{"compound": "a-InGaZnO₄ (low density, 5.53 g/cc)", "system": "O atom (neighbours Ga at 1.83 Å (which has 4 O), In at 2.13 Å (5 O), In at 2.13 Å (5 O)), quenched structure 4, no defects, broadening of 1 eV, energy axis shifted so the ZnO peak matches experiment", "method": "r²SCAN with half a core hole", "remark": "not checked against measurements; a learned potential made the glass", "X-ray absorption cross-section σ at O K-edge peak 1 of 2 [Mb]": 1.11, "σ_peak (O K-edge, 2nd of 2 peaks) [Mb]": 1.17}